{"formula": "rhombohedral CoTeBr", "sg": "#160", "xc": "rVV10", "CBM effective mass [mₑ]": 0.79}
{"formula": "cubic scandium carbide Sc4C3", "sg": "#220", "xc": "AM05", "remark": "doubtful: the gap is so narrow that the bands may be inverted", "CBM effective mass [mₑ]": 0.11}
{"formula": "tetragonal potassium lithium chromium oxide KLiCrO4", "sg": "#82", "xc": "PBEsol+U", "remark": "doubtful", "CBM effective mass [mₑ]": 5.26}
{"formula": "orthorhombic CsRbK2Lu4P4O2", "sg": "#38", "xc": "DFT (r2SCAN)", "CBM effective mass [mₑ]": 0.36}